Simulation summary

CuNiTi2 (space group P4/nmm)
functional: PBE
crystal density: 6.441 g/cc
mean distance to the closest neighbouring atom: 2.561 Å
a: 3.100 Å
lattice constant c: 11.70 Å
mean nearest-neighbour (NN) distance of nickel for a coordination number of 14: 2.758 Å

hafnium silicate (space group F-43m)
functional: PBE
crystal density: 3.207 g/cc
mean distance to the closest neighbouring atom: 1.684 Å
a: 8.244 Å
mean nearest-neighbour (NN) distance of hafnium for a coordination number of 4: 1.937 Å
experimental value: HfSiO4 (phase not stated): density = 6.97 g/cm³

Ta2CN (space group P-6m2), 4 + 4 superlattice
functional: PBE
crystal density: 14.28 g/cc
mean distance to the closest neighbouring atom: 2.237 Å
a: 3.004 Å
lattice constant c: 23.09 Å
mean nearest-neighbour (NN) distance of nitrogen for a coordination number of 6: 2.259 Å
mean nearest-neighbour (NN) distance of carbon for a coordination number of 6: 2.253 Å

Ta3Nb3C2N4 (space group Pmm2), 1 + 1 superlattice
functional: PBEsol
crystal density: 11.51 g/cc
mean distance to the closest neighbouring atom: 2.208 Å
a: 2.963 Å
b: 8.562 Å
lattice constant c: 5.130 Å
mean nearest-neighbour (NN) distance of niobium for a coordination number of 6: 2.235 Å

BiMg2Li2As (space group Pmm2), SL with (m, n) = (3, 3)
functional: PBEsol
crystal density: 4.818 g/cc
mean distance to the closest neighbouring atom: 2.723 Å
a: 4.053 Å
b: 12.54 Å
lattice constant c: 7.047 Å
mean nearest-neighbour (NN) distance of arsenic for a coordination number of 9: 2.761 Å

CrTiN2 (space group P4/nmm), SL with (m, n) = (2, 2)
functional: PBEsol
remark: not the ground state
crystal density: 5.970 g/cc
mean distance to the closest neighbouring atom: 2.031 Å
a: 2.937 Å
lattice constant c: 8.248 Å
mean nearest-neighbour (NN) distance of titanium for a coordination number of 6: 2.085 Å
mean nearest-neighbour (NN) distance of chromium for a coordination number of 6: 2.061 Å

CoIrNi2Cu4 (space group Pc), 2 + 2 superlattice
functional: PBE
crystal density: 10.78 g/cc
mean distance to the closest neighbouring atom: 2.522 Å
a: 8.420 Å
b: 5.111 Å
lattice constant c: 4.460 Å
cell angle beta (conventional cell): 90.03 degrees

Co2GeSi (space group P2_1/m)
functional: PBE
crystal density: 7.282 g/cc
mean distance to the closest neighbouring atom: 2.304 Å
a: 5.362 Å
b: 3.051 Å
lattice constant c: 6.094 Å
cell angle beta (conventional cell): 90.15 degrees

Ta2Zr2Si3Ge (space group Pm)
functional: PBE
crystal density: 8.390 g/cc
mean distance to the closest neighbouring atom: 2.650 Å
a: 4.845 Å
b: 3.695 Å
lattice constant c: 7.752 Å
cell angle beta (conventional cell): 90.19 degrees

Zr2S2TeSe (space group P3m1)
functional: PBE+D3(BJ)
crystal density: 5.237 g/cc
mean distance to the closest neighbouring atom: 2.628 Å
a: 3.706 Å
mean nearest-neighbour (NN) distance of zirconium for a coordination number of 3: 2.544 Å

Mo2TeSSe2 (space group R3m), SL with (m, n) = (2, 2)
functional: PBE+D3(BJ)
crystal density: 7.028 g/cc
mean distance to the closest neighbouring atom: 2.522 Å
a: 3.303 Å
lattice constant c: 76.46 Å
mean nearest-neighbour (NN) distance of sulfur for a coordination number of 3: 2.427 Å
mean nearest-neighbour (NN) distance of tellurium for a coordination number of 3: 2.699 Å

Bi2Au2PNCl2 (space group R3m), SL with (m, n) = (1, 1)
functional: rVV10
crystal density: 7.733 g/cc
mean distance to the closest neighbouring atom: 2.509 Å
a: 4.003 Å
lattice constant c: 43.07 Å
mean nearest-neighbour (NN) distance of phosphorus for a coordination number of 4: 2.570 Å
mean nearest-neighbour (NN) distance of nitrogen for a coordination number of 4: 2.278 Å